1. oxygen interstitial near the heterointerface of an amorphous HfO2 film on amorphous In3GaZn2O8, distance to interface 1 = 5.9 Å, in a-HfO2, local coordination 2 Hf + 1 O at q = +2, 3 Hf at q = -2: r²SCAN (remark: one site in one model; shallow levels aren't counted; includes a wider rearrangement of the stack; the defect moves or rebonds away from this site) equilibrium charge state for EF = E_VBM of a-In3GaZn2O8 0.00 e, stable charge q with the Fermi energy at the amorphous In3GaZn2O8 conduction-band edge -2 e
2. an O vacancy with added S near the interface of amorphous Al2O3 on amorphous In3GaZn2O8, 0.4 Å into the amorphous Al2O3 from interface 1: HSE (remark: one site in one model; shallow levels aren't counted; the passivant doesn't stay bonded at the defect; its depth differs with its charge) equilibrium charge state for EF = E_VBM of a-In3GaZn2O8 4 e, stable charge q with the Fermi energy at the amorphous In3GaZn2O8 conduction-band edge 0.00 e